Simulation summary

V2CSe (P63/mmc)
functional: DFT (r2SCAN)
mean Bader basin volume (V): 8.8 Å³
mean Bader basin volume (C): 11.6 Å³
mean Bader basin volume (Se): 20.0 Å³

intermetallic Pt2AuIn (I4/mmm)
functional: DFT (r2SCAN)
mean Bader basin volume (Pt): 18.2 Å³
mean Bader basin volume (Au): 17.3 Å³
mean Bader basin volume (In): 13.5 Å³

Ca2Ni3Ge2 (calcium nickel germanide) (Pmma)
functional: DFT (r2SCAN)
mean Bader basin volume (Ca): 14.4 Å³
mean Bader basin volume (Ni): 15.4 Å³
mean Bader basin volume (Ge): 24.8 Å³

HfZrTiPd4As4 (Pm)
functional: DFT (r2SCAN)
mean Bader basin volume (Hf): 13.7 Å³
mean Bader basin volume (Zr): 13.9 Å³
mean Bader basin volume (Ti): 10.8 Å³
mean Bader basin volume (Pd): 18.2 Å³
mean Bader basin volume (As): 20.8 Å³

AmPO4 monazite
functional: DFT (r2SCAN)
mean Bader basin volume (Am): 16.8 Å³
mean Bader basin volume (P): 2.7 Å³
mean Bader basin volume (O): 13.4 Å³

Nd5Zr3Ni16As12 (neodymium zirconium nickel arsenide) (P-62m)
functional: DFT (r2SCAN)
mean Bader basin volume (Nd): 18.4 Å³
mean Bader basin volume (Zr): 13.3 Å³
mean Bader basin volume (Ni): 13.0 Å³
mean Bader basin volume (As): 18.6 Å³

Y3Cu6Sn5 (Immm)
functional: DFT (r2SCAN)
mean Bader basin volume (Y): 16.3 Å³
mean Bader basin volume (Cu): 15.8 Å³
mean Bader basin volume (Sn): 25.3 Å³

Tl3InCr2Se6 (thallium indium chromium selenide) (C2/m)
functional: r2SCAN+rVV10
mean Bader basin volume (Tl): 28.4 Å³
mean Bader basin volume (In): 16.6 Å³
mean Bader basin volume (Cr): 11.2 Å³
mean Bader basin volume (Se): 27.9 Å³

SrTaO2N (Cc)
functional: DFT (r2SCAN)
mean Bader basin volume (Sr): 15.9 Å³
mean Bader basin volume (Ta): 9.3 Å³
mean Bader basin volume (O): 13.0 Å³
mean Bader basin volume (N): 14.4 Å³

Sr5NbN5 (strontium niobium nitride) (Pbcm)
functional: DFT (r2SCAN)
mean Bader basin volume (Sr): 19.1 Å³
mean Bader basin volume (Nb): 12.8 Å³
mean Bader basin volume (N): 20.5 Å³

intermetallic Ba3Pd4In2 (C2/m)
functional: DFT (r2SCAN)
mean Bader basin volume (Ba): 27.3 Å³
mean Bader basin volume (Pd): 28.1 Å³
mean Bader basin volume (In): 25.2 Å³

intermetallic Y4Rh2Ag (R-3m)
functional: DFT (r2SCAN)
mean Bader basin volume (Y): 17.3 Å³
mean Bader basin volume (Rh): 35.1 Å³
mean Bader basin volume (Ag): 25.2 Å³

NiP3O9 (P-1)
functional: r2SCAN+U
mean Bader basin volume (Ni): 8.7 Å³
mean Bader basin volume (P): 2.9 Å³
mean Bader basin volume (O): 15.5 Å³

finnemanite (Pb5As3O9Cl)
functional: DFT (r2SCAN)
mean Bader basin volume (Pb): 23.5 Å³
mean Bader basin volume (As): 18.3 Å³
mean Bader basin volume (O): 14.6 Å³
mean Bader basin volume (Cl): 27.0 Å³

C30H18N4 (P-1)
functional: r2SCAN+rVV10
mean Bader basin volume (C): 9.8 Å³
mean Bader basin volume (H): 6.5 Å³
mean Bader basin volume (N): 23.1 Å³

La2SnSe4 (lanthanum tin selenide) (C2/m)
functional: r2SCAN+rVV10
mean Bader basin volume (La): 23.0 Å³
mean Bader basin volume (Sn): 24.2 Å³
mean Bader basin volume (Se): 38.5 Å³

intermetallic Ca3Ni3Al (Cmcm)
functional: DFT (r2SCAN)
mean Bader basin volume (Ca): 15.0 Å³
mean Bader basin volume (Ni): 26.1 Å³
mean Bader basin volume (Al): 17.0 Å³

K3Np2ZrS6 (potassium neptunium zirconium sulfide) (C2/m)
functional: r2SCAN+rVV10
mean Bader basin volume (K): 20.5 Å³
mean Bader basin volume (Np): 21.1 Å³
mean Bader basin volume (Zr): 14.1 Å³
mean Bader basin volume (S): 31.1 Å³

intermetallic YbPt2 (Fd-3m)
functional: DFT (r2SCAN)
mean Bader basin volume (Yb): 15.1 Å³
mean Bader basin volume (Pt): 20.1 Å³

intermetallic Fe3Rh2Pt (P4/mmm)
functional: DFT (r2SCAN)
mean Bader basin volume (Fe): 10.1 Å³
mean Bader basin volume (Rh): 16.1 Å³
mean Bader basin volume (Pt): 18.1 Å³

intermetallic La2Pt4AlSn3 (P-4m2)
functional: DFT (r2SCAN)
mean Bader basin volume (La): 22.5 Å³
mean Bader basin volume (Pt): 26.9 Å³
mean Bader basin volume (Al): 9.0 Å³
mean Bader basin volume (Sn): 19.4 Å³

SrP (P-62m)
functional: r2SCAN+rVV10
mean Bader basin volume (Sr): 20.5 Å³
mean Bader basin volume (P): 35.7 Å³

Cs4OF2 (Pbam)
functional: r2SCAN+rVV10
mean Bader basin volume (Cs): 35.2 Å³
mean Bader basin volume (O): 18.5 Å³
mean Bader basin volume (F): 18.2 Å³

SrCaNi4Ge2 (strontium calcium nickel germanide) (P-6m2)
functional: DFT (r2SCAN)
mean Bader basin volume (Sr): 20.2 Å³
mean Bader basin volume (Ca): 14.6 Å³
mean Bader basin volume (Ni): 17.0 Å³
mean Bader basin volume (Ge): 21.5 Å³

K4Np3PuSe8 (potassium neptunium plutonium selenide) (R-3m)
functional: r2SCAN+rVV10
mean Bader basin volume (K): 21.5 Å³
mean Bader basin volume (Np): 22.3 Å³
mean Bader basin volume (Pu): 22.0 Å³
mean Bader basin volume (Se): 38.5 Å³

La3Ag2In9 (Immm)
functional: DFT (r2SCAN)
mean Bader basin volume (La): 25.5 Å³
mean Bader basin volume (Ag): 23.0 Å³
mean Bader basin volume (In): 26.5 Å³

Sr2SeAt2 (P-3m1)
functional: r2SCAN+rVV10
mean Bader basin volume (Sr): 20.3 Å³
mean Bader basin volume (Se): 43.7 Å³
mean Bader basin volume (At): 57.6 Å³

RbPrCr2O8 (rubidium praseodymium chromium oxide) (P-3m1)
functional: DFT (r2SCAN)
mean Bader basin volume (Rb): 27.0 Å³
mean Bader basin volume (Pr): 18.5 Å³
mean Bader basin volume (Cr): 7.4 Å³
mean Bader basin volume (O): 19.5 Å³

intermetallic Ba2Pt2Zn (Fdd2)
functional: DFT (r2SCAN)
mean Bader basin volume (Ba): 26.7 Å³
mean Bader basin volume (Pt): 28.3 Å³
mean Bader basin volume (Zn): 19.9 Å³

YFe2Ga2B (yttrium iron gallium boride) (P4/mmm)
functional: DFT (r2SCAN)
mean Bader basin volume (Y): 15.3 Å³
mean Bader basin volume (Fe): 12.5 Å³
mean Bader basin volume (Ga): 18.1 Å³
mean Bader basin volume (B): 11.0 Å³

Y2NiRhO6 (C2/m)
functional: r2SCAN+U
mean Bader basin volume (Y): 12.7 Å³
mean Bader basin volume (Ni): 8.3 Å³
mean Bader basin volume (Rh): 10.7 Å³
mean Bader basin volume (O): 11.7 Å³

RbLiMnTe2 (rubidium lithium manganese telluride) (I-4m2)
functional: r2SCAN+rVV10
mean Bader basin volume (Rb): 29.8 Å³
mean Bader basin volume (Li): 3.7 Å³
mean Bader basin volume (Mn): 17.0 Å³
mean Bader basin volume (Te): 50.0 Å³